With r2SCAN+rVV10, we obtain for a F5Fr2OV(100) slab in No. 107 (6.3 Å thick film) (remark: doubtful: it includes the strain energy of another functional's geometry) a surface energy of 0.20 J/m2.
Calculations on a Br substitutional on F (BrF) in FK3O4Se in No. 140 (site fraction 1/4) with DD-RSH-CAM yield a calculated widest gap near the Fermi level of 8.590 eV and a calculated gap between filled and empty levels of 8.590 eV.
With LDA, we obtain for the (110) surface of VNi2Al in P4/mmm (7.5 Å film) (remark: doubtful: it includes the strain energy of another functional's geometry) a surface energy of 2.43 J/m2.
With HISS, we obtain for a two-dimensional (2D) nanosheet of HfSn2S6 (hafnium tin sulfide) in No. 162 (layer number N = 1) a calculated smallest direct gap of 2.541 eV.
Calculations on Gd2Ge2O7 in C2/m with SCAN+rVV10 yield a mean electron effective mass of 0.41 m_e.
Calculations on the (110) face of Au2CuSn4 intermetallic in No. 12 (7.7 Å thick film) with PBEsol yield a work function of 4.28 eV.
Calculations on a Si substitutional on O (SiO) in tetragonal BaO2 (site fraction 1/16) with GW (G₀W₀@r2SCAN) (remark: doubtful) yield a calculated widest gap near the Fermi level of 2.056 eV.
With PET-MAD-S 1.6 (machine-learned potential), we obtain for BaZnAl2 intermetallic in No. 166 a volume of 25.9 Å³/atom.